{"formula": "(110) surface of silicon with every outermost atom terminated by a single hydrogen atom", "case": "etch step (*Si)(*SiH)SiCl2 → the surface without it + SiCl2(g) (SiCl2 leaving; once the site has reacted with 1 HCl), 1.25 nm² cell", "xc": "r2SCAN+rVV10", "difference in outward supercell dipole between the transition state and the starting surface (TS minus surface) [e Å]": 0.13, "change in outward dipole moment per cell after the reaction step and removal of any gaseous product, relative to the surface before the step [e Å]": 0.19}